Simulation summary

compound  symmetry  functional  remark  energy of mixing from HfSnO4 and HfZrO4 in the Cmmm structure [meV/atom]
Hf₂ZrSnO₈  Immm  DFT (LDA)  doubtful: it includes the strain energy of another functional's geometry  17.16